DFT results

| crystal | symmetry | case | method | remark | result | lab value |
|---|---|---|---|---|---|---|
| Ag₅Ga₃Sr₂ | P4̄m2 | neutral strontium-site vacancy, 30-atom cell | DFT (LDA) | - | DOS near E_F (about ±0.4 eV) 0.355 states/eV per atom | - |
| germanium disulfide | I4̄2d | niobium dopant on a germanium site, 1 in 10 | evGW@r2SCAN | doubtful | calculated maximum gap around the Fermi energy 1.930 eV | undoped GeS2 (phase not stated): band gap = 3.4 eV |
| Cd₄S₅Sn | I4/mmm | (100) surface, 7.7 Å film | DFT (PBEsol) | - | calculated lowest direct bandgap 0.516 eV | - |
| Ga₂IrSr₂ | C2/m | (010) surface, 6.5 Å film | DFT (PBEsol) | - | DOS near E_F (about ±0.2 eV) 0.580 states/eV per atom | - |
| AuNiSb | F4̄3m | platinum dopant on a gold site, 1 in 8 | DFT (PBEsol) | - | DOS near E_F (about ±0.4 eV) 0.564 states/eV per atom | - |
| CdNa₂Se₄Si | I4̄ | (100) surface, 16.7 Å film | HSEsol | - | conduction band minimum below the vacuum level 3.46 eV | - |
| CuInTe2 | I-42d | Ti substituting for In, 1 in 10 | r2SCAN+D3(BJ)-ATM | - | ΔE_sub -0.08 eV | - |
| Sc4CdGa11 | Ama2 | far pair | DFT (LDA) | doubtful: it includes the strain energy of another functional's geometry | binding energy E_b of the defect pair (negative for attraction) 0.051 eV | - |
| NiPt₃S₄ | Fmmm | - | DFT (PBEsol) | - | heat of formation -0.43 eV/atom | - |
| antiperovskite OSnSr₃ | Pm3̄m | silicon dopant on a tin site, 1 in 7 | BEEF-vdW | doubtful: it includes the strain energy of another functional's geometry | ΔE_sub 1.09 eV | - |
| Al₄BrClI₂Te₄ | P1 | - | MACE-MPA-0+D3(BJ) (machine-learned potential) | - | compression modulus 13 GPa | - |
| orthorhombic BeSiN2 | Pna21 | Bi substituting for Si, 1 in 16 | DFT (LDA) | - | total spin magnetic moment of the cell 0.999 μ_B; highest spin moment of any atom 0.160 μ_B | - |
| TiVN | P4/nmm | - | PBEsol+DMFT | - | largest long-lived d-shell local moment in the paramagnetic state 0.164 μ_B; largest equal-time local magnetic moment of any d shell 1.855 μ_B; quasiparticle mass renormalisation 1.255 | - |
| TaTiW₂ | P3̄m1 | neutral tungsten-site vacancy (next to 4 Ti and 4 W), 36-atom cell, from the pure elements | MACE-MPA-0 (machine-learned potential) | - | formation energy 3.61 eV | - |
| NiPb₃Y₅ | P6₃/mcm | neutral nickel-site vacancy, 36-atom cell | SG4 | - | DOS near E_F (about ±0.4 eV) 0.734 states/eV per atom | - |
| TaNb2VC2 | P3m1 | (11-20) surface, 9.2 Å film | DFT (r2SCAN) | - | mean nearest-neighbour (NN) spacing 2.081 Å; film thickness (nucleus to nucleus) 7.652 Å; shortest interatomic distance 1.955 Å | - |